Simulation summary

Sr<sub>2</sub>Al<sub>2</sub>Si<sub>2</sub>P<sub>5</sub>N (P1) by PET-OMAD-S (machine-learned potential) (remark: doubtful: the cell and its end members may not have kept one structure) => ΔH<sub>mix</sub> relative to SrAlSiN<sub>3</sub> (P21) and SrAlSiP<sub>3</sub> (P21) 29.65 meV per atom